Computed values

Crystal, Symmetry, System, Functional, Remark, E_surf [J m-2], experiment
CrLu₃Pr₃SbTe (130), "Pnnm, #58", -, r2SCAN, -, 0.86, -
WAl₆O₁₂ (0001), "R3̄, #148", -, r2SCAN, -, 1.51, -
Nb₄TiTe₂S₆ (0001), "P6₃/mmc, #194", -, r2SCAN, -, 0.66, -
MnFeCo2, Fm-3m, (111) surface, r2SCAN, -, 2.79, -
HfSc₃H₈ (112), "I4/mmm, #139", -, r2SCAN, -, 1.08, -
Ni₂₄Mn₃Ge₅ (110), "Pm3̄m, #221", -, r2SCAN, -, 2.17, -
Sr₃Ba₂Si₇ (101̄1), "P6̄2m, #189", -, r2SCAN, -, 0.67, -
NiCrGdSmSi₄ (001), "Pmmn, #59", -, r2SCAN, -, 1.55, -
Ti₄Hf₃Na₅Te₁₄ (0001), "R3̄m, #166", -, r2SCAN, -, 0.06, -
MoTiLaSrO₆ (110), "Pmmm, #47", -, r2SCAN, perhaps lowered by a distortion, 1.57, -
MnTiH (211), "Pmma, #51", -, r2SCAN, -, 1.83, -
SnPtSe₃ (102), "Pnma, #62", -, r²SCAN+rVV10, -, 0.36, -
SrF2, Amm2, (001) surface, r2SCAN, -, 0.66, "SrF2 (fluorite, Fm-3m): surface energy = 0.356 J/m² (controlled cleavage)"
carbon monoxide (CO), "Pnma, #62", (211) facet, r²SCAN+rVV10, -, 0.06, -
PaBiO₄ (011̄2), "R3̄m, #166", -, r2SCAN, -, 0.70, -
IrBiBaLiO₆ (001), "Cm, #8", -, r2SCAN, -, 0.45, -
Ir₃B (011̄5), "R3̄c, #167", -, r2SCAN, perhaps lowered by a distortion, 1.98, -
W₄Si₃ (100), "I4̄3d, #220", -, r2SCAN, -, 2.05, -
AlFe₃Ti₂ (101̄2), "P6₃/mmc, #194", -, r2SCAN, -, 2.52, -
Bi₃SbTe₆ (103̄), "P2₁/m, #11", -, r²SCAN+rVV10, -, 0.24, -
ZrTiMn4, R3m, (10-17) surface, r2SCAN, -, 2.17, -
Ti₄Fe₄La₈SiAs₃N₁₂ (110), "P4mm, #99", -, r2SCAN, -, 1.34, -
Ti₃Se₄ (112̄0), "P6₃/m, #176", -, r2SCAN, -, 0.54, -
RuCo₄La (201), "Cmmm, #65", -, r2SCAN, -, 1.80, -